Calculated properties

Within PBEsol, Mg4SSeTe2 (space group Amm2) is found to have a wavenumber of the lowest-lying optical phonon at the Brillouin zone centre (negative if imaginary) of 36.94 cm-1, a relative permittivity εr (electronic contribution, averaged over directions) of 5.159 and a mean long-wavelength refractive index of 2.271.
Within r2SCAN, In5AlP4Sb2 (space group P3m1) (-0.75% uniaxial strain along [1-100]) is found to have a wavenumber of the lowest-lying optical phonon at the Brillouin zone centre (negative if imaginary) of 26.17 cm-1.
Within MACE-MPA-0 (machine-learned potential), CsNaMoCl6 (space group P312, trigonal) (+2.4% biaxial strain in the (0001) plane) is found to have an average volume per atom of 36.3 Å^3/atom.
Within r2SCAN, NbVPt2 (space group P4/mmm, tetragonal) is found to have an average volume per atom of 15.1 Å^3/atom.